Calculated properties

Compound; Symmetry; Case; experiment; Theory; Remark; Result
RbLiZnF6; No. 149; +1.5% uniaxial strain along [0001], other dimensions held; -; PET-OMAD-S (machine-learned potential); without LO-TO splitting; highest Γ-point phonon frequency 468 cm^-1
Sc4LaBi3O12; No. 1; -; -; GGA-PBEsol; -; volume 13.4 A^3/atom
Sc3In2AlN6; P2/m; -; -; DFT-LDA; -; formation energy per atom -1.32 eV atom⁻¹
HfNbCN; P-6m2; -; -; r²SCAN; -; formation energy per atom -1.19 eV atom⁻¹
MgGeTe2; R-3m; -; -; PET-OMat-S (machine-learned potential); -; softest optical mode frequency at q = 0 (negative if unstable) 45.64 cm^-1
Pb2Ge3; No. 160; -; -; DFT-LDA; doubtful: it includes the strain energy of another functional's geometry; formation energy per atom 0.24 eV atom⁻¹
LiIO3 (lithium iodate); No. 173; -; thermal conductivity = 0.65 W/(m K) (along c, 300 K), thermal conductivity = 1.27 W/(m K) (α, single crystal, in the basal plane); GGA-PBEsol; -; "softest optical mode frequency at q = 0 (negative if unstable) 107.5 cm^-1; lattice thermal conductivity (κ_xx + κ_yy + κ_zz)/3 at 300 K 2.345 W/(m·K); κ_L perpendicular to c at 300 K 2.243 W/(m·K); lattice thermal conductivity parallel to c (300 K) 2.548 W/(m·K); average κ_L at 300 K (isotopically pure) 2.350 W/(m·K)"
LiCa2NS; No. 123; -; -; PET-OMat-S (machine-learned potential); -; volume 17.8 A^3/atom